At the r²SCAN level, RbYSe₂ (R3m, rhombohedral) (with the lattice vectors of KYSe₂) shows a calculated direct gap Eg,dir of 3.199 eV.
According to HSE06, Pt₆AuSb (Fm3̄m, cubic) has a minimum optical phonon frequency ω_min at the Γ point (imaginary modes negative) of -25.28 cm⁻¹.